crystal & symmetry & theory & incompressibility [GPa] \\
\hline
tetragonal AgAuHf8Rh2 & I4/mmm, tetragonal & PBEsol & 147 \\
monoclinic Ba6Ge3PbSn2 & C2, monoclinic & PET-OMat-S (machine-learned potential) & 27 \\
tetragonal GaSb3Ti2 & P-4m2, tetragonal & PBEsol & 102 \\
cubic ordered Mg0.25Cd0.75Se & P-43m, cubic & PBEsol & 51 \\
RuAl2 & Cmcm & r²SCAN & 181 \\
orthorhombic BaCu2O3 & Cmmm, orthorhombic & HSE06 & 93 \\
LaYSc2Au4Al4 & C2/m & PBEsol & 98 \\
cubic AgAl7 & Fm-3m, cubic & PBEsol & 87 \\